Computed values

In the lab, BP (F-43m) shows a formation enthalpy of -115.5 kJ/mol, or -0.5985 eV/atom (cubic, 298 K). PBE predicts that zinc-blende BP (space group F-43m) has a heat of formation of -0.43 eV/atom.